compound, functional, remark, result
orthorhombic perovskite BaPbO3(001) grown on tetragonal InGaAs2(100) [zincblende (110)], r2SCAN+rVV10 with HSE06 band edges, -, valence offset (film less substrate) -1.34 eV; conduction offset (film less substrate) -1.38 eV
hexagonal Ru(10-10) grown on cubic SrTiO3(100), r2SCAN+rVV10, this method failed a lab check: work of separation, work of separation 2.33 J/m²